First-principles data

HSE06 gives Nb on Mg's site in MgZnSe2 (space group P-4m2) (an ordered alloy) a zero-phonon energy for electron capture at a centre of charge +2 of 2.14 eV, a structural relaxation energy after a defect of charge +2 captures an electron of 0.40 eV, a mean phonon energy ħω for electron capture at q = +2 of 28 meV, a lower bound on the Huang–Rhys factor S for electron capture in charge state +2 of 14.6, a configuration-coordinate crossing-point barrier for electron capture by the +2 charge state of 1.86 eV and a PL band maximum ħω_max for radiative capture of a CBM electron in charge state +2 of 1.73 eV.
r²SCAN+rVV10 with HSE06 band edges gives an interstitial ruthenium atom in GaAlSb2 (gallium aluminum antimonide) (space group #115) (ordered alloy) (remark: a lower state may be missing; a charge may not be stable) a zero-phonon energy for electron capture at a centre of charge +1 of 0.87 eV, a structural relaxation energy after a defect of charge +1 captures an electron of 0.13 eV, a mean phonon energy ħω for electron capture at q = +1 of 18 meV, a lower bound on the Huang–Rhys factor S for electron capture in charge state +1 of 7.0, a configuration-coordinate crossing-point barrier for electron capture by the +1 charge state of 1.06 eV and a 300 K emission peak width (FWHM) for capture of a CBM electron by the +1 charge state of 0.20 eV.
r²SCAN with HSE06 band edges gives an interstitial carbon atom in InAl3As4 (indium aluminum arsenide) (space group #215) (ordered alloy) (remark: a lower state may be missing) a zero-phonon energy for electron capture at a centre of charge +1 of 1.24 eV, a structural relaxation energy after a defect of charge +1 captures an electron of 0.49 eV and a 300 K emission peak width (FWHM) for capture of a CBM electron by the +1 charge state of 0.39 eV.
HSE06 predicts that a substitutional sodium impurity at the molybdenum site in hexagonal molybdenum ditelluride has a zero-phonon line energy E_ZPL for capture of a hole by the defect with charge -2 of 0.65 eV, a structural relaxation energy after a defect of charge -2 captures a hole of 0.06 eV, an E_em (radiative h⁺ capture, initial charge -2) of 0.59 eV and a PL FWHM (300 K, hole capture, initial charge -2) of 0.14 eV.
HSE06 gives a substitutional rhodium impurity at the germanium site in Ge4Se3S (space group #2) (at the 2i position of the ordered alloy, a site surrounded by 1 S and 2 Se atoms at 2.53 Å on average) (remark: a lower state may be missing; a charge may not be stable) a zero-phonon line energy E_ZPL for capture of a hole by the defect with charge -1 of 0.86 eV, a structural relaxation energy after a defect of charge -1 captures a hole of 0.40 eV, a mean phonon energy ħω for hole capture at q = -1 of 15 meV, a lower bound on the Huang–Rhys factor S for hole capture in charge state -1 of 27.3, a classical hole capture barrier (q = -1) of 0.14 eV and an E_em (radiative h⁺ capture, initial charge -1) of 0.47 eV.